Computed values

low-density amorphous InGaZnO4 (5.53 g/cm³), O atom (bonded to 3 Ga at 1.85 to 1.92 Å), undefected host, quenched structure no. 8 by HSE06 on r²SCAN geometries (remark: such values missed their lab check; a learned potential made the glass) → ¹⁷O quadrupolar coupling constant C_Q 5.55 MHz